Crystal	System	Theory	Remark	²⁹Si HFC Axx (principal value of smallest magnitude) [MHz]	Middle principal silicon-29 HFC value by magnitude [MHz]	Silicon-29 hyperfine interaction along the principal axis of strongest coupling [MHz]
4H-silicon carbide	vanadium substituting for Si, 4H polytype, charge 0, spin 1/2, on the quasi-cubic site of Si, about Cs symmetry, nucleus: Si with 4 C at 1.88 to 1.90 Å, 3.13 Å from the atom with the most spin	HSE06	the isotropic part lacks core polarization	-0.47	-1.07	-1.99